First-principles data

When a rearranged form of bare β-Ga2O3(010), after adsorbing 10.2 HCl per nm² (1.37 nm² cell) is calculated with r2SCAN+rVV10 (remark: a rebuilt layer, which a real surface needn't reach), the change in vacuum level on surface modification, aligned to the potential in the slab interior is 0.03 eV.
We ran LAK on r2SCAN geometries on an In atom (bonded to 5 O; 3.14 Å from the defect) at an O vacancy holding one H (charge +1; as H on metal; the missing O was bonded to 3 In; nearest metals In at 2.1 Å, In at 2.3 Å, In at 2.5 Å, In at 3.1 Å and In at 3.2 Å) in amorphous In-Zn oxide (In:Zn = 5:1) (remark: such values missed their lab check, which had only other elements; a learned potential made the glass) and found that its C_Q (e²qQ/h) of ¹¹⁵In is 219 MHz.
We ran B2GP-PLYP-D3(BJ)//ωB97X-D3(BJ) on the gas-phase ion-pair formation e⁻ + InMe(OMe) → InMe⁺ + OCH3⁻ + e⁻ (remark: not checked against measurements) and found that its thermodynamic energy threshold E_thr at 0 K is 7.67 eV.
We ran r2SCAN-D4//rev-vdW-DF2 on gaseous NbCl5 in the saturated vapor over solid Nb2Cl10 (molecular crystal, space group C2/m, 3 formula units per primitive cell) (remark: the same calculation in rev-vdW-DF2 missed its lab check on differences between like compounds; melting and decomposition are ignored) and found that its mole fraction in the saturated vapor at a total pressure of 1 Torr is 1.
When a Ga vacancy near the interface of Al2O3 on GaN(0001) (interface 1: Ga-polar GaN(0001) against Al2O3, site 0.8 Å into GaN with 3 N and 1 O neighbours) is calculated with HISS (remark: one site in one model; the defect moves or rebonds away from this site; includes a wider rearrangement of the stack; not converged with the cell's size; the same calculation in HSE06 missed its lab check), the ε(+4/+3) − E_VBM, GaN is 0.72 eV, the ε(+3/+2) − E_VBM, GaN is 1.89 eV and the ε(+2/-2) − E_VBM, GaN is 2.01 eV.
We ran HSE06 hybrid DFT on oxygen vacancy near the GeO2/Ge(001) interface (d = 2.5 Å into a-GeO2 from interface 2, 2 Ge nearest neighbors, EF − EV(Ge) = 0, O2-molecule chemical potential) (remark: one site in one model; not converged with the cell's size; not checked against measurements) and found that its formation energy of the +1 charge state is 4.21 eV.
We ran transition-state theory on rev-vdW-DF2//r2SCAN+rVV10 on phenol adsorbed on W (110), bare (1.13 nm² supercell, gas pressure 10 Pa) (remark: this method missed its lab check on desorption) and found that its log10 θ_mol,eq (fractional, non-reactive) at 250 °C is 0.0.
When a C atom (in C7H11Ru; bonded to 3 H and C; one of 2 alike) of the adsorbed product of the step O-H* + Ru(EtCp)(dmpd) → O-Ru(dmpd)* + EtCpH (dmpd = 2,4-dimethylpentadienyl) on (101) face of alpha-cristobalite SiO2 carrying 4.9 hydroxyls per square nanometre as single silanols (coverage 0.61 × 10¹⁴ cm⁻²) is calculated with r2SCAN+rVV10 (remark: the product may have lower forms), the carbon–hydrogen bond length is 1.09 angstrom, the internuclear distance of the carbon-carbon bond is 1.50 angstrom and the height above the topmost non-hydrogen atom of the adsorbate-free surface is 2.5 angstrom.
When the reaction Hacac → C5H7O2* + H* (by C-H scission; Hacac = acetylacetone (enol)) on Co (0001), bare (0.84 nm² supercell, gas pressure 10 Pa) is calculated with transition-state theory on r2SCAN+rVV10 (remark: this method missed its lab check on sticking probabilities), the Arrhenius activation energy Ea with the adsorbed state as initial state, T = 250 °C is 0.38 eV, the log10 of the first-order pre-exponential factor for reaction of the adsorbed species in s⁻¹ at 250 °C is 12.4, the log10 of the first-order rate constant for reaction of the adsorbed species, in s⁻¹, at 250 °C is 8.7, the log10 kr (reverse reaction, kr in s⁻¹) at 250 °C is 4.4 and the log10 of the reaction probability at 250 °C is 0.0.
When the gas-phase dissociative ionization e⁻ + Te(NMe2)2 → Te(NMe2) + NMe2⁺ + 2 e⁻ is calculated with ωB97M-V//ωB97X-D3(BJ) (remark: not checked against measurements; a ground state's spin is unsure; the ion is taken intact, though it has a lower isomer), the thermodynamic energy threshold E_thr at 0 K is 10.55 eV.
When the reaction IrCp(CO)2(g) + 5/8 N2H4(g) → Ir(s) + 3/4 CpH(g) + 5/4 HCN(g) + 2 CO(g) + 7/8 H2(g) is calculated with CCSD(T) with measured sublimation enthalpies, the reaction enthalpy ΔH at T = 298 K is 1.68 eV.
We ran r2SCAN+rVV10 on initially bare bixbyite In2O3(111), after replacing 3.4 O per nm² by 2 Br each (1.78 nm² cell) (remark: a rebuilt layer, which a real surface needn't reach; from a provisional projection) and found that its ICOHP(Br-In), mean for added Br bonded to 3 In is -2.43 eV and its average Br–In ICOBI of added Br atoms coordinated to 3 In is 0.36.
When AlEt3 adsorbed on Ge(100)-(2×1), with one Cl on each dimer atom (coverage 0.78 per nm², reacted: split into AlC4H10Cl (with Cl from the surface, on Cl) and C2H5 (on Ge), 1 Al-C bond opened) is calculated with HSE06-D3//r2SCAN+rVV10 (remark: not checked against measurements; counts from the monomer, though the vapour can be largely dimers; other products may be lower), the adsorption energy with surface reaction, referenced to the gas-phase molecule (exothermic negative) is -2.06 eV.
We ran r2SCAN+rVV10 on layered hexagonal (held flat) Al0.67Sc0.33N with Mg on 8.33% of the cation sites and Ti on 8.33% of the cation sites (stress-free, one quasi-random Al24Sc16Ti4Mg4N48 cell) and found that its effective coordination number of Al is 4.5, its mean bond length around Al is 1.977 angstrom, its effective coordination number of Sc is 4.9, its mean bond length around Sc is 2.116 angstrom, its effective coordination number of Ti is 4.8 and its mean bond length around Ti is 2.002 angstrom.
When a (101) superlattice of rutile TiO2 and ZrO2 (2 and 1 cation planes in turn, stress-free, space group P21/c, the ideal rutile cell's axes) is calculated with GGA-PBEsol (remark: the same calculation in r2SCAN+rVV10 missed its lab check; the rutile cell can't hold a distortion that may lower it; undoped rutile TiO2 comes out much too soft), the frequency of the soft mode polarized along a is 169 1/cm, the frequency of the soft mode polarized along b is 58 1/cm, the soft-mode frequency (E ∥ c) is 72 1/cm, the proportion of the ionic dielectric response along a arising from the soft phonon is 0.30, the relative weight of the soft mode in the phonon part of the permittivity (E ∥ b) is 0.40 and the soft-mode dielectric strength normalised to the sum over all polar phonons (E ∥ c) is 0.37.
When Ga-site vanadium in zinc-blende GaP (neutral charge state, spin moment 2 μB, defect density 1×10²⁰ cm⁻³) is calculated with PBEsol (partly with r2SCAN force constants) + T-matrix and Boltzmann transport (remark: the same calculation in r2SCAN missed its lab check; leaves out scattering by the defect's spin or reorientation; from a small supercell, whose images affect the defect strongly), the κph at 300 K for a 20 nm phonon-boundary scattering length is 7.11 W m-1 K-1, the κph at 300 K for a 100 nm phonon-boundary scattering length is 16.5 W m-1 K-1 and the κph at 300 K for a 1000 nm phonon-boundary scattering length is 34.7 W m-1 K-1.
When the reaction Ru(Me-amd)* + O* → Ru(CH3NC(CH3)NCH2)* + OH* on Ru(0001) (Me-amd: N,N'-dimethylacetamidinate) is calculated with optB88-vdW//rev-vdW-DF2 (remark: the same calculation in rev-vdW-DF2 missed its lab check; the barrier may be too low, as DFT didn't follow the whole path), the activation energy relative to the separately adsorbed reactants is 1.67 eV.
When the etch step *HfBr + HBr(g) → *HfBr-Br + H (on 1 O) (HBr splitting its H-Br bond; once the site has reacted with 1 HBr) on bare amorphous HfO2 (1.19 nm² cell) is calculated with transition-state theory on HSE06-D3(BJ)//r2SCAN+rVV10 (remark: not checked against measurements; a barrierless path may exist; a lower path may exist; one patch of a glass that a learned potential made), the log10(rate/s⁻¹) per free site, from the gas at 1 Torr and 250 °C is 1.3, the log10(rate/s⁻¹) per free site, from the gas at 1 Torr and 600 °C is 1.4, the log10 of the surface reaction rate constant in s⁻¹ at 25 °C, from the adsorbed state is -1.0, the log10 of the surface reaction rate constant in s⁻¹ at 250 °C, from the adsorbed state is 4.4 and the log10 of the surface reaction rate constant in s⁻¹ at 600 °C, from the adsorbed state is 7.3.
When the TS of the protolysis MoO2F2(g) + CH3OH(g) → MoO2(CH3O)F(g) + HF(g) (on the singlet potential energy surface) is calculated with ωB97X-D3(BJ), the length of the forming H–F bond is 1.11 angstrom and the Mayer bond order of the incipient H···F bond is 0.54.
We ran GGA-PBEsol on Al6 cluster adsorbed on graphene (lowest-energy structure found, unreacted with the surface) (remark: the same calculation in r2SCAN+rVV10 missed its lab check; a larger cell may hold a lower, longer shape) and found that its detachment energy of one atom to an isolated adatom is 1.82 eV.
We ran r2SCAN+rVV10 on polar orthorhombic (Pca21) Hf0.5Zr0.5O2 with Gd on 6.25% of the cation sites and compensating vacancies on 1.56% of the O sites (in-plane lattice fixed to the polar phase's (111) plane at -3% biaxial strain, most stable orientation of this phase, one Hf15Zr15Gd2O63 special quasirandom structure) (remark: not checked against measurements) and found that its short lattice constant of the pseudocubic cell is 5.022 angstrom, its intermediate pseudocubic lattice parameter is 5.056 angstrom and its longest pseudocubic lattice parameter is 5.195 angstrom.
We ran r2SCAN+rVV10 on GaEt3 adsorbed on bare Rh(111) (coverage 1.01 per nm², intact) (remark: at best metastable, as a reacted form is lower in r2SCAN+rVV10) and found that its deformation energy of the substrate is 0.05 eV, its E_def(adsorbate) is 0.19 eV, its interaction term of the adsorption energy, with adsorbate and surface in their deformed geometries is -1.28 eV and its ΔEc,nl on adsorption (nonlocal dispersion term) is -0.64 eV.
When Fe adsorbed on free-standing single-layer 2H-WSe2 is calculated with r2SCAN+rVV10 (remark: not checked against measurements), the binding energy of the free neutral atom to the sheet (positive if bound) is 1.29 eV.
When the gas-phase dissociative ionization e⁻ + HfCpBr3 → HfBr3⁺ + Cp + 2 e⁻ is calculated with ωB97M-V//ωB97X-D3(BJ) (remark: not checked against measurements), the thermodynamic energy threshold E_thr at 0 K is 12.20 eV.
We ran rev-vdW-DF2//r2SCAN+rVV10 on the removal of one surface atom as TiO2(g) on initially bare TiN(100) after substitution of 8.4 N per nm², each by 2 O (surface unit cell of 0.71 nm²) (remark: not checked against measurements; a rebuilt layer, which a real surface needn't reach; an upper bound) and found that its removal energy of the most easily removed site found, with surface species providing any ligands is 9.20 eV.
We ran ωB97M(2)//PBE0-D3(BJ) on the gas-phase reaction SiI4 + H2S → SiI3(SH) + HI (remark: not checked against measurements) and found that its ΔH_rxn at 298 K is 19.6 kJ/mol.
When the reaction Mo((CH3)3CN)(N(CH3)2)* → Mo(N(CH3)2)* + (CH3)3CN* on Si-terminated tetragonal MoSi2(112) is calculated with rev-vdW-DF2 (remark: this method puts whole depositions too far uphill), the reaction energy at infinite separation of the adsorbed species is 0.08 eV.
When an In atom (neighbours O at 2.12, 2.15, 2.17, 2.20 and 2.25 Å; nearest metal Ga at 3.00 Å; 2.13 Å from the defect) at an O vacancy (charge +1; the missing O was bonded to 1 In, 1 Ga and 1 Zn; nearest metals Ga at 1.7 Å, In at 2.1 Å, Zn at 2.4 Å, In at 3.5 Å and In at 3.5 Å) in amorphous In-Ga-Zn-O (In:Ga:Zn = 1:1:4) is calculated with HSE06 on r2SCAN geometries (remark: not checked against measurements; a learned potential made the glass; it may ionize in a larger cell; this method's Ga and In couplings were 30 to 70% too small in two measured radicals; the isotropic part lacks core polarization; this form is never the stable one in HSE06), the a_iso(¹¹⁵In) is 651 MHz, the A_min(¹¹⁵In) (hyperfine principal value of smallest magnitude) is 628 MHz, the second-strongest principal hyperfine coupling to the indium-115 nucleus is 629 MHz and the strongest principal hyperfine coupling to the indium-115 nucleus is 695 MHz.
When C-site Sn (Sn_C) in 4H-SiC (substitutional site 2b, coordination number 4 with Si ligands, mean bond length at the site 1.88 Å) is calculated with HSE06 hybrid DFT (remark: a charge may not be stable; the host's gap may be too narrow), the (3+/2+) CTL above the VBM is 0.07 eV and the (3+/2+) CTL below the CBM is 3.07 eV.
When the band of the symmetric Ge-H stretch of GeH3 bonded to Si (2 modes per cell) at the reacting site after the step Ge2H6(g) → GeH3* + GeH3* (at the two atoms of one dimer (bare Si and bare Si)) on otherwise H-covered Si(001)-2×1 (2.4 nm² cell) is calculated with rev-vdW-DF2 (remark: the product may have lower forms), the mean internuclear distance r of the bonds taking part in the stretch is 1.542 angstrom.
When a Zn atom (neighbours O at 1.87, 1.93, 2.01 and 2.03 Å; nearest metal Zn at 2.97 Å; 4.43 Å from the defect) at an O vacancy (charge +1; the missing O was bonded to 1 In, 1 Ga and 1 Zn; nearest metals Ga at 1.7 Å, In at 2.3 Å, Zn at 2.4 Å, In at 2.9 Å and Zn at 3.2 Å) in amorphous In-Ga-Zn oxide (In:Ga:Zn = 4:2:3) is calculated with LAK on r2SCAN geometries (remark: not checked against measurements; a learned potential made the glass; it may ionize in a larger cell; the isotropic part lacks core polarization; this form is never the stable one in HSE06), the isotropic value of the ⁶⁷Zn hyperfine A tensor is 10.8 MHz, the principal ⁶⁷Zn HFCC (smallest in magnitude) is 10.0 MHz, the ⁶⁷Zn hyperfine tensor eigenvalue of second-largest magnitude is 10.1 MHz and the largest-magnitude principal value of the ⁶⁷Zn hyperfine tensor is 12.2 MHz.
When interstitial chlorine in amorphous InGaZnO4 (charge -1, as a chloride ion, with Cl bonded to Zn at 2.30 Å, Zn at 2.51 Å, Zn at 2.68 Å) is calculated with r2SCAN meta-GGA (remark: a learned potential made the glass), the maximum harmonic wavenumber ν̃_max of the defect atoms, host held fixed is 302 1/cm and the net atomic charge of that Cl from Bader analysis is -0.68 e.